Simulation summary

According to PBE0-D3(BJ)/SMD//B3LYP-D4, the reaction of HF with Si(OH)2F–OSi(OH)3 (model compound for SiO2) that cleaves the Si–O linkage in aqueous solution (with 6 extra explicit water molecules and 1 M etchant, via an associative route) (remark: this method missed its lab check) has a Gibbs energy of the reactant complex relative to the separated reactants (25 °C) of -0.3 kJ/mol, a Gibbs energy of the first transition state relative to the separated reactants (Si-F forms, 25 °C) of 30.5 kJ/mol, a Gibbs energy of the first intermediate relative to the separated reactants (adduct, 25 °C) of 8.8 kJ/mol, a Gibbs energy of the second transition state relative to the separated reactants (H transfer, 25 °C) of 31.2 kJ/mol, a Gibbs energy of the second intermediate relative to the separated reactants (adduct, 25 °C) of 32.4 kJ/mol and a Gibbs energy of the third transition state relative to the separated reactants (Si-O breaks, 25 °C) of 35.0 kJ/mol.
At the ωB97M-V/C-PCM//B3LYP-D4 level, the reaction in water in which HF, acting with HCl, cleaves the Si–O bond of a Si(OSiH3)(OH)F-OSiH3 cluster used to model SiO2 (associative route in 1 M pre-associated etchant with 3 extra explicit solvent waters) (remark: this method missed its lab check) shows a Gibbs energy of the reactant complex relative to the separated reactants (25 °C) of 25.4 kJ/mol, a Gibbs energy of the first transition state relative to the separated reactants (Si-F forms and H transfer, 25 °C) of 59.0 kJ/mol, a Gibbs energy of the first intermediate relative to the separated reactants (adduct, 25 °C) of 53.2 kJ/mol, a Gibbs energy of the second intermediate relative to the separated reactants (adduct, 25 °C) of 36.1 kJ/mol, a Gibbs energy of the third transition state relative to the separated reactants (Si-O breaks, 25 °C) of 38.3 kJ/mol and a Gibbs energy of the product complex relative to the separated reactants (25 °C) of 12.2 kJ/mol.
According to LC-ωPBE-D3(BJ)/SMD//B3LYP-D4, the aqueous-phase peracetic acid oxidation of the Ge-Si bond in a Ge(OH)F2-SiH3 cluster representing SiGe (3 additional explicit water molecules, 1 M etchant, stepwise oxidation) (remark: this method missed its lab check) has a Gibbs energy of the reactant complex relative to the separated reactants (25 °C) of 20.9 kJ/mol, a Gibbs energy of the first intermediate relative to the separated reactants (with the bond broken and nothing in its place, 25 °C) of 14.0 kJ/mol, a Gibbs energy of the second transition state relative to the separated reactants (2 H transfers, 25 °C) of 15.0 kJ/mol, a Gibbs energy of the second intermediate relative to the separated reactants (with the bond broken and nothing in its place, 25 °C) of -0.6 kJ/mol, a Gibbs energy of the third transition state relative to the separated reactants (2 Ge-O bonds form, O-O breaks and H transfer, 25 °C) of 67.8 kJ/mol and a Gibbs energy of the product complex relative to the separated reactants (25 °C) of -423.5 kJ/mol.
At the ωB97M-V/SMD//B3LYP-D4 level, cleavage of Si–P in SiF3–PH2 by OH⁻ (aq.), phosphorus-doped Si cluster model (with 3 extra explicit water molecules and 1 M etchant, via an associative route) (remark: this method missed its lab check) shows a Gibbs energy of the reactant complex relative to the separated reactants (25 °C) of 30.7 kJ/mol, a Gibbs energy of the first intermediate relative to the separated reactants (adduct, 25 °C) of -72.3 kJ/mol, a Gibbs energy of the second transition state relative to the separated reactants (Si-P breaks, 25 °C) of -16.1 kJ/mol, a Gibbs energy of the second intermediate relative to the separated reactants (with the bond broken and a new group on the center, 25 °C) of -31.2 kJ/mol and a Gibbs energy of the product complex relative to the separated reactants (25 °C) of -159.5 kJ/mol.
According to LC-ωPBE-D3(BJ)/SMD//B3LYP-D4, the aqueous oxidation of the Si-Si bond of SiH3-SiH3 (a cluster model of silicon) by peracetic acid with HF (microsolvated by 3 additional waters, 1 M etchant with its components preassociated, oxidation in a single step) (remark: this method missed its lab check) has a Gibbs energy of the reactant complex relative to the separated reactants (25 °C) of 25.5 kJ/mol.
According to PBE0-D3(BJ)/SMD//B3LYP-D4, scission of the Ge–O linkage in Ge(GeH3)(OH)2–OGeH3 (cluster representing the native oxide on Ge) by HCl in water (associative route in 1 M pre-associated etchant with 3 extra explicit solvent waters) (remark: this method missed its lab check) has a Gibbs energy of the reactant complex relative to the separated reactants (25 °C) of 2.3 kJ/mol, a Gibbs energy of the first transition state relative to the separated reactants (Ge-Cl forms and H transfer, 25 °C) of 19.7 kJ/mol, a Gibbs energy of the intermediate relative to the separated reactants (adduct, 25 °C) of 15.6 kJ/mol, a Gibbs energy of the second transition state relative to the separated reactants (Ge-O breaks, 25 °C) of 21.4 kJ/mol and a Gibbs energy of the product complex relative to the separated reactants (25 °C) of 8.0 kJ/mol.
At the ωB97M-V/SMD//B3LYP-D4 level, hydrolysis of the Ge–O bond of Ge(OH)3-OSiH3 (a cluster model of SiGe oxide) in aqueous solution (1 extra explicit H2O, pure water with no added etchant, stepwise via adduct) (remark: this method missed its lab check) shows a Gibbs energy of the reactant complex relative to the separated reactants (25 °C) of 16.6 kJ/mol, a Gibbs energy of the intermediate relative to the separated reactants (adduct, 25 °C) of 30.4 kJ/mol, a Gibbs energy of the second transition state relative to the separated reactants (Ge-O breaks and 2 H transfers, 25 °C) of 79.1 kJ/mol and a Gibbs energy of the product complex relative to the separated reactants (25 °C) of 27.2 kJ/mol.
At the LC-ωPBE-D3(BJ)/SMD//B3LYP-D4 level, water-induced Si–O bond scission in aqueous SiF3-OSiH3 (a molecular model of SiO2) (associative mechanism, in pure water, 6 extra water molecules treated explicitly) (remark: this method missed its lab check) shows a Gibbs energy of the reactant complex relative to the separated reactants (25 °C) of 26.0 kJ/mol, a Gibbs energy of the first intermediate relative to the separated reactants (adduct, 25 °C) of -4.2 kJ/mol, a Gibbs energy of the second transition state relative to the separated reactants (H transfer, 25 °C) of -1.7 kJ/mol, a Gibbs energy of the second intermediate relative to the separated reactants (adduct, 25 °C) of -5.9 kJ/mol and a Gibbs energy of the product complex relative to the separated reactants (25 °C) of 3.6 kJ/mol.
At the r²SCAN-D4/SMD//B3LYP-D4 level, the aqueous oxidation of the Si-H bond of SiH-H on an edge of a ten-atom cage cut from silicon and capped with H, as on a (100) face (a cluster model of silicon) by peracetic acid with HF (microsolvated by 3 additional waters, 1 M etchant with its components preassociated, oxidation in a single step) (remark: this method missed its lab check) shows a Gibbs energy of the reactant complex relative to the separated reactants (25 °C) of 25.5 kJ/mol, a Gibbs energy of the transition state relative to the separated reactants (Si-O forms, H-O forms, Si-H breaks, O-O breaks and 4 H transfers, 25 °C) of 81.1 kJ/mol and a Gibbs energy of the product complex relative to the separated reactants (25 °C) of -388.5 kJ/mol.
At the ωB97M-V/SMD//B3LYP-D4 level, H3O⁺-assisted cleavage of the In–O bond by HF in water for the In(OH)F(H2O)-OIn(OH)2(H2O) cluster model of In2O3 (route starting with metal binding of the new group, in 1 M pre-associated etchant with 3 extra explicit solvent waters) (remark: this method missed its lab check; includes the metal's uptake of water; the metal may hold too few waters; forms with a further bridge, which can be much lower, were left out) shows a Gibbs energy of the reactant complex relative to the separated reactants (25 °C) of -141.5 kJ/mol, a Gibbs energy of the first transition state relative to the separated reactants (In-F forms, 25 °C) of -115.0 kJ/mol, a Gibbs energy of the intermediate relative to the separated reactants (with the bond whole and a new group other than water on the metal, 25 °C) of -157.9 kJ/mol and a Gibbs energy of the product complex relative to the separated reactants (25 °C) of -122.6 kJ/mol.
At the PBE0-D3(BJ)/SMD//B3LYP-D4 level, the reaction of HCl with GeH2(OH)–SeGeH3 (model compound for GeSe) that cleaves the Ge–Se linkage in aqueous solution (associative route in 1 M pre-associated etchant with 3 extra explicit solvent waters) (remark: this method missed its lab check) shows a Gibbs energy of the reactant complex relative to the separated reactants (25 °C) of 7.8 kJ/mol, a Gibbs energy of the intermediate relative to the separated reactants (adduct, 25 °C) of 38.1 kJ/mol, a Gibbs energy of the second transition state relative to the separated reactants (Ge-Se breaks, 25 °C) of 55.8 kJ/mol and a Gibbs energy of the product complex relative to the separated reactants (25 °C) of 33.9 kJ/mol.
At the ωB97M-V/SMD//B3LYP-D4 level, the aqueous cleavage of the Si-As bond of SiH2(OH)-AsH2 (a cluster model of arsenic-doped silicon) by water (helped by H3PO4) (explicit solvation by 3 extra waters, 1 molar etchant, direct channel, not via an adduct) (remark: this method missed its lab check) shows a Gibbs energy of the reactant complex relative to the separated reactants (25 °C) of 21.8 kJ/mol, a Gibbs energy of the first transition state relative to the separated reactants (H transfer, 25 °C) of 83.4 kJ/mol, a Gibbs energy of the intermediate relative to the separated reactants (with the bond whole, 25 °C) of 67.9 kJ/mol, a Gibbs energy of the second transition state relative to the separated reactants (Si-O forms, Si-As breaks and H transfer, 25 °C) of 69.6 kJ/mol and a Gibbs energy of the product complex relative to the separated reactants (25 °C) of -44.3 kJ/mol.
At the LC-ωPBE-D3(BJ)/SMD//B3LYP-D4 level, the aqueous cleavage of the Si-Ge bond of SiH(OH)2-GeH3 (a cluster model of SiGe) by F⁻ with NH4⁺ (3 further explicit waters, etchant at 1 mol/L, its parts already together, associative path) (remark: this method missed its lab check) shows a Gibbs energy of the reactant complex relative to the separated reactants (25 °C) of 11.2 kJ/mol, a Gibbs energy of the first transition state relative to the separated reactants (Si-F forms, 25 °C) of 36.2 kJ/mol, a Gibbs energy of the first intermediate relative to the separated reactants (adduct, 25 °C) of 30.8 kJ/mol, a Gibbs energy of the second transition state relative to the separated reactants (Si-Ge breaks, 25 °C) of 52.7 kJ/mol, a Gibbs energy of the second intermediate relative to the separated reactants (with the bond broken and a new group on the center, 25 °C) of 31.3 kJ/mol and a Gibbs energy of the third transition state relative to the separated reactants (H transfer, 25 °C) of 34.5 kJ/mol.
At the LC-ωPBE-D3(BJ)/SMD//B3LYP-D4 level, the aqueous cleavage of the Ge-O bond of GeF3-OSi(OH)3 (a cluster model of a silicate of Ge) by HF (3 further explicit waters, etchant at 1 mol/L, associative path) (remark: this method missed its lab check) shows a Gibbs energy of the reactant complex relative to the separated reactants (25 °C) of 20.9 kJ/mol, a Gibbs energy of the first intermediate relative to the separated reactants (adduct, 25 °C) of -6.4 kJ/mol, a Gibbs energy of the second transition state relative to the separated reactants (Ge-F forms and H transfer, 25 °C) of -0.5 kJ/mol, a Gibbs energy of the second intermediate relative to the separated reactants (adduct, 25 °C) of -39.4 kJ/mol, a Gibbs energy of the third intermediate relative to the separated reactants (adduct, 25 °C) of -48.9 kJ/mol and a Gibbs energy of the fourth transition state relative to the separated reactants (Ge-O breaks and H transfer, 25 °C) of -6.9 kJ/mol.
According to PBE0-D3(BJ)/SMD//B3LYP-D4, the wet-etch step in which aqueous HF cleaves the Si-Si bond of the Si(OH)3-Si(GeH3)3 cluster representing SiGe (with 3 extra explicit water molecules and 1 M etchant, via an associative route) (remark: this method missed its lab check) has a Gibbs energy of the reactant complex relative to the separated reactants (25 °C) of 11.6 kJ/mol, a Gibbs energy of the first transition state relative to the separated reactants (Si-F forms and H transfer, 25 °C) of 54.0 kJ/mol, a Gibbs energy of the first intermediate relative to the separated reactants (adduct, 25 °C) of 35.0 kJ/mol, a Gibbs energy of the second transition state relative to the separated reactants (Si-Si breaks, 25 °C) of 57.9 kJ/mol, a Gibbs energy of the second intermediate relative to the separated reactants (with the bond broken and a new group on the center, 25 °C) of 35.3 kJ/mol and a Gibbs energy of the third transition state relative to the separated reactants (3 H transfers, 25 °C) of 40.6 kJ/mol.
According to ωB97M-V/SMD//B3LYP-D4, the reaction of H3PO4 with ScCl2(H2O)–NHSc(OH)2(H2O) (model compound for ScN) that cleaves the Sc–N linkage in aqueous solution (3 additional explicit waters, etchant concentration 1 mol/L, via initial coordination of the entering group to the metal) (remark: this method missed its lab check; includes the metal's uptake of water; the metal may hold too few waters; forms with a further bridge, which can be much lower, were left out) has a Gibbs energy of the reactant complex relative to the separated reactants (25 °C) of -122.3 kJ/mol, a Gibbs energy of the first transition state relative to the separated reactants (Sc-O forms, 25 °C) of -107.0 kJ/mol, a Gibbs energy of the intermediate relative to the separated reactants (with the bond whole and a new group other than water on the metal, 25 °C) of -162.2 kJ/mol and a Gibbs energy of the product complex relative to the separated reactants (25 °C) of -205.2 kJ/mol.